{"compound": "Au3Cu3Pt2", "space_group": "Pm, #6", "system": "Pm ordering, 43% unlike pairs", "method": "EAM (force field)", "remark": "without LO-TO splitting", "highest optical phonon frequency at Γ [cm⁻¹]": 201}
{"compound": "Te4Ti3", "space_group": "R-3m, #166", "method": "r²SCAN+rVV10", "ΔHf [eV atom⁻¹]": -0.54}